DFT results

crystal & space group & system & functional & quadrupole coupling constant of ⁶⁷Zn [MHz] & site spin magnetisation (Voronoi-cell integration) [electrons] \\
\hline
wurtzite ZnO & P63mc & Al on Zn's site next to Cu on Zn's site, charge +1, spin 1/2, about Cs symmetry, nucleus: Zn with 4 O at 1.96 to 1.97 Å, 3.28 Å from the atom with the most spin, mean of 2 alike & PBEsol on HSE06 geometries & 2.33 & 0.001 \\